r2SCAN meta-GGA gives CsCmO3 (space group Pm-3m, no. 221) a reflectance dip wavelength of 440 nm and a R at the reflectance dip of 3 %. r²SCAN+rVV10 gives MgInTe2 (space group R-3m, no. 166) a reflectance dip wavelength of 420 nm and a R at the reflectance dip of 23 %. r²SCAN+rVV10 predicts that LaSbSe (space group P4/nmm, no. 129) has a reflectance dip wavelength of 460 nm and a R at the reflectance dip of 28 %. r2SCAN meta-GGA gives Pd4Al3Si (space group R3) a reflectance dip wavelength of 660 nm and a R at the reflectance dip of 48 %. r2SCAN meta-GGA predicts that MnCoRhSb (space group F-43m, no. 216) has a reflectance dip wavelength of 430 nm and a R at the reflectance dip of 42 %. r2SCAN meta-GGA predicts that SrScAg2 (space group P4/mmm, no. 123) has a reflectance dip wavelength of 620 nm and a R at the reflectance dip of 43 %. r²SCAN+rVV10 gives BaSr2LaSe4 (space group P2/m) a reflectance dip wavelength of 720 nm and a R at the reflectance dip of 5 %. r2SCAN meta-GGA predicts that ThSi2-type BaGe2 has a reflectance dip wavelength of 520 nm and a R at the reflectance dip of 33 %. r2SCAN meta-GGA gives CaYGa (space group P63/mmc, no. 194) a reflectance dip wavelength of 450 nm and a R at the reflectance dip of 43 %. r2SCAN meta-GGA gives Sr2InSi2 (space group Cmmm, no. 65) a reflectance dip wavelength of 550 nm and a R at the reflectance dip of 36 %. r2SCAN meta-GGA gives Sc6RuAs2 (space group P-62m, no. 189) a reflectance dip wavelength of 550 nm and a R at the reflectance dip of 35 %. r2SCAN meta-GGA gives PtRhO4 (space group P2/m, no. 10) a reflectance dip wavelength of 620 nm and a R at the reflectance dip of 26 %. r2SCAN meta-GGA predicts that SrAu3Al3 (space group Pmmn, no. 59) has a reflectance dip wavelength of 470 nm and a R at the reflectance dip of 46 %. r2SCAN meta-GGA gives VTc (space group Pm-3m) a reflectance dip wavelength of 670 nm and a R at the reflectance dip of 55 %. r2SCAN meta-GGA predicts that Ti7Co3 (space group P63mc, no. 186) has a reflectance dip wavelength of 520 nm and a R at the reflectance dip of 55 %. r2SCAN meta-GGA gives Nb4SnC2Bi (space group P-6m2, no. 187) a reflectance dip wavelength of 410 nm and a R at the reflectance dip of 44 %.